[ωB97M-V/SMD//B3LYP-D4 with no outer waters] Si(C2H4NO2)2(OH)4²⁻ ion in water solution, octahedral, singlet, ligand bound by 2 amine N; ligand, in any protonation state: glycinate: lowest Wiberg bond order from Si to the ligand's amine N = 0.37, highest Wiberg bond order from Si to the ligand's amine N = 0.40, lowest Si–hydroxide bond order (Wiberg) = 0.58, highest Wiberg bond index (WBI) between Si and a hydroxide ligand = 0.60